Q: What does HSE06 give for YNi₃Mn₂ (P6/mmm)?
A: The wavenumber of the lowest-lying optical phonon at the Brillouin zone centre (negative if imaginary) is -29.73 cm^-1.

Q: What does PBEsol give for Cs2NaAlF6 (Fm-3m)?
A: The wavenumber of the lowest-lying optical phonon at the Brillouin zone centre (negative if imaginary) is 81.94 cm^-1, the ε_∞ (isotropic average) is 2.329, the orientationally averaged refractive index in the long-wavelength limit is 1.526 and the birefringence Δn (n_e − n_o) is 0.000.